{"compound": "the reaction CH2CHNH2* → CHCHNH2* + H* on Al-terminated Ni2Al3(10-11)", "method": "rev-vdW-DF2", "remark": "not checked against measurements", "surface reaction energy ΔE, each adsorbate in its own cell [eV]": 0.17}
{"compound": "HfAl2O5 with an amorphous structure", "system": "reaction Hf-O + HCl → Hf-Cl + H-O of one molecule with one Hf-O bond, a single bond of length 2.3 Å selected for low TS energy, target Hf bound to 7 O, departing O bound to 2 Al plus 1 Hf at 99° and 128° from the bond", "method": "PBE0-D3(BJ) on r²SCAN+rVV10 geometries", "remark": "the same calculation in r2SCAN+rVV10 missed its lab check on reaction energies; a learned potential made the glass; other bonds change too; the search is unsure in glasses with a metal; the molecule falls apart with no barrier; the attacked bond doesn't fully break; includes a lasting rearrangement of the glass", "net reaction energy E_rxn (reference: molecule in vacuum and empty glass matrix, negative values favorable) [eV]": -0.41}
{"compound": "Si(100)-(2×1), with one OH and one H on each dimer, and every OH on the same side of the row", "system": "reaction O-H* + Zr(NMe2)4 → O-Zr(NMe2)3* + HNMe2 (first ligand exchange), 1.18 nm² cell", "method": "RPBE//r²SCAN+rVV10", "remark": "not checked against measurements; other bonds change too", "E(separated products) − E(separated reactants) [eV]": -0.83, "reaction energy ΔEr before product desorption, referenced to the separated reactants [eV]": -0.96, "desorption energy E_des of the gaseous product [eV]": 0.13}
{"compound": "hydroxylated MgO(111), with 13.1 bridging OH per nm²", "system": "reaction O-H* + O-Mg(OH)* → (O)2Mg* + H2O (condensation; following O-H* + MgCp2 → O-Mg(C5H5)* + CpH and then O-Mg(C5H5)* + H2O → O-Mg(OH)* + CpH; the grafted Mg is bonded to one O and two OH of the surface), simulation cell of area 0.91 nm²", "method": "rev-vdW-DF2//r²SCAN+rVV10", "remark": "not checked against measurements; other bonds change too", "reaction energy ΔE with the products at infinite separation [eV]": 2.19}
{"compound": "the reaction Hf(MeCp)(NH)* → Hf(MeCp)* + NH* on Hf/N-terminated HfN(100)", "method": "rev-vdW-DF2", "remark": "this method puts whole depositions too far uphill", "surface reaction energy ΔE, each adsorbate in its own cell [eV]": 2.08}
{"compound": "the reaction cyclo[CH(Si)CHCHCHCH]* → (Cp)* + Si* on Ni/Si-terminated NiSi(010) (axes b < a < c)", "method": "optB88-vdW//rev-vdW-DF2", "remark": "not checked against measurements", "surface reaction energy ΔE, each adsorbate in its own cell [eV]": -0.29}
{"compound": "reaction RhCp(CO)2* + H* → Rh(CO)2* + CpH* on Rh(100)", "method": "RPBE//rev-vdW-DF2", "remark": "this method puts whole depositions too far uphill; an adsorbate's ring lies on the surface, and has nearly left its metal", "surface reaction energy ΔE, each adsorbate in its own cell [eV]": -0.45}
{"compound": "Al(N(CH3)2)* + H* → Al* + HN(CH3)2* on Al/Ru-terminated RuAl(110)", "method": "RPBE//rev-vdW-DF2", "remark": "this method puts whole depositions too far uphill", "surface reaction energy ΔE, each adsorbate in its own cell [eV]": 0.77}
{"compound": "CH3C(C)CH2* → CH2C(C)CH2* + H* over the clean Al-terminated D023-ZrAl3(110) surface", "method": "rev-vdW-DF2", "remark": "not checked against measurements", "surface reaction energy ΔE, each adsorbate in its own cell [eV]": -0.01}
{"compound": "amorphous Hf2Si2O5N2", "system": "reaction Si-N + H2 → Si-H + H-N of one molecule with one Si-N bond, at one 1.68 Å bond picked for a low transition state, with the attacked Si bonded to 2 O and 2 N, and the leaving N to 2 Si and 1 Hf at angles of 121° and 128° to the bond", "method": "r²SCAN+rVV10", "remark": "this method missed its lab check on reaction energies; a learned potential made the glass; other bonds change too; the search is unsure in glasses with a metal; the attacked bond doesn't fully break", "net reaction energy E_rxn (reference: molecule in vacuum and empty glass matrix, negative values favorable) [eV]": 0.34}
{"compound": "the reaction H2* + I* → HI* + H* on Sc/Si-terminated ScSi(010) (axes c < a < b)", "method": "rev-vdW-DF2", "remark": "not checked against measurements", "surface reaction energy ΔE, each adsorbate in its own cell [eV]": 1.86}
{"compound": "the reaction CH3C(CH3)NCH* → CH3C(CH3)N* + CH* on Al-terminated NiAl(100)", "method": "RPBE//rev-vdW-DF2", "remark": "not checked against measurements", "surface reaction energy ΔE, each adsorbate in its own cell [eV]": -1.09}
{"compound": "reaction acac* → CH3C(O)CHC(CH2)O* + H* on Al/Cu-terminated η2-CuAl(001) (axes b < c < a)", "system": "acac: acetylacetonate", "method": "optB88-vdW//rev-vdW-DF2", "remark": "not checked against measurements", "surface reaction energy ΔE, each adsorbate in its own cell [eV]": -0.51}
{"compound": "pristine Cu(111) surface", "system": "reaction NH2* → NH* + H* (ligand's decomposition on a metal; following NH3 → NH2* + H), surface supercell of 0.88 nm²", "method": "rev-vdW-DF2//r²SCAN+rVV10", "remark": "not checked against measurements", "ΔrE [eV]": 0.57, "reaction energy for forming the product at the most favourable site found [eV]": 0.48}
{"compound": "CHOH* → COH* + H* on the Mo/Si-terminated (110) surface of tetragonal MoSi2", "method": "RPBE//rev-vdW-DF2", "remark": "not checked against measurements", "surface reaction energy ΔE, each adsorbate in its own cell [eV]": -0.43}
{"compound": "hydroxylated monoclinic HfO2(-111), with 2.3 terminal OH and 2.3 bridging OH per nm²", "system": "reaction O-H* + O-AlMe(OiPr)* → (O)2Al(OiPr)* + CH4 (later ligand exchange; following O-H* + AlMe2(OiPr) → O-AlMe(OiPr)* + CH4; the grafted Al is bonded to one O and one OH of the surface), 1.31 nm² cell", "method": "r²SCAN+rVV10", "remark": "not checked against measurements", "reaction energy with products at infinite separation [eV]": 0.88, "pre-desorption reaction energy (to adsorbed products) [eV]": 0.67, "E_des of the gaseous product [eV]": 0.21}
{"compound": "CH2C(ads) → CHC(ads) + H(ads) on Al3Ti(110) (Al termination, C precoverage 10.7 nm⁻²)", "system": "A = 1.4 nm²", "method": "rev-vdW-DF2", "remark": "not checked against measurements; the surface itself rearranges; the layer rearranges into a lower form than its reference; the layer rearranges into a higher form than its reference, and a lower one may exist; the layer has a lower arrangement that the search missed; may include a further rebuilding of the surface", "surface reaction energy ΔE, each adsorbate in its own cell [eV]": -0.22}
{"compound": "(110)-oriented GaP with a clean surface", "system": "etch step (*P)2(*PH)GaCl → the surface without it + GaCl(g) (GaCl leaving; once the site has reacted with 1 HCl), cell area 1.25 nm²", "method": "rev-vdW-DF2//r²SCAN+rVV10", "remark": "not checked against measurements", "ΔE_rxn (to separated products) [eV]": 2.52, "desorption energy (E_des) of the gas-phase product [eV]": 0.98}
{"compound": "Zn2SiO4 with an amorphous structure", "system": "reaction Si-O + HCl → Si-Cl + H-O of one molecule with one Si-O bond, at one 1.66 Å bond picked for a low transition state and for a low product, with the attacked Si bonded to 4 O, and the leaving O to 1 Si and 2 Zn at angles of 125° and 130° to the bond", "method": "rev-vdW-DF2 on r²SCAN+rVV10 geometries", "remark": "the same calculation in r2SCAN+rVV10 missed its lab check on reaction energies; a learned potential made the glass; other bonds change too; the search is unsure in glasses with a metal; the molecule splits at another bond first", "net reaction energy E_rxn (reference: molecule in vacuum and empty glass matrix, negative values favorable) [eV]": -0.28}
{"compound": "transfer of one hydrogen atom from CH3OH* to the surface, leaving CH2OH*, on Mo(110) initially covered with 2.3 EtCp groups/nm²", "system": "A = 1.75 nm²", "method": "RPBE//rev-vdW-DF2", "remark": "not checked against measurements", "surface reaction energy ΔE, each adsorbate in its own cell [eV]": 0.28}
{"compound": "five-coordinate site of α-AlF3(01-12)", "system": "ligand transfer F* + SiCl2(CH3)2 → Cl* + SiFCl(CH3)2, which hands Cl to a top Al atom (originally bonded to 5 F), cell area 1.92 nm²", "method": "rev-vdW-DF2//r²SCAN+rVV10", "remark": "not checked against measurements; the ligand ends on another atom", "reaction energy from the most stable bound state found to the separated products [eV]": 1.36}
{"compound": "otherwise uncovered AlAs(110)", "system": "reaction SiH3* → SiH2* + H* (decomposition of an adsorbed fragment; the group's H moves to a surface Al atom that is two bonds from its site, and its Si atom bonds to a surface As atom that is three or more bonds from its site) at two bonded surface atoms (Al-SiH3 and As-H), simulation cell of area 1.36 nm²", "method": "r²SCAN+rVV10", "remark": "not checked against measurements", "E_rxn [eV]": 0.04, "reaction energy (to the product, at the best site found) [eV]": -0.12}
{"compound": "reaction SiH2I2* → SiH2I* + I* on Si-terminated TaSi2(10-12) precovered with 3.9 N(CH3)2 per nm²", "system": "A = 1.53 nm²", "method": "rev-vdW-DF2", "remark": "not checked against measurements; an adsorbed state may be short-lived; it may split as it lands; the surface itself rearranges; the layer rearranges into a higher form than its reference, and a lower one may exist", "surface reaction energy ΔE, each adsorbate in its own cell [eV]": -0.77}
{"compound": "Ru(10-10) with 1.1 Cl per nm² on its terrace", "system": "etch step *RuO3 + *Cl → RuO3Cl(g) (the Ru is an adatom, and takes Cl from the terrace), 0.92 nm² cell", "method": "r²SCAN+rVV10", "remark": "not checked against measurements; r2SCAN+rVV10's magnetism here may be an artefact; the open-shell product is less sure", "ΔE_rxn (to separated products) [eV]": 8.29}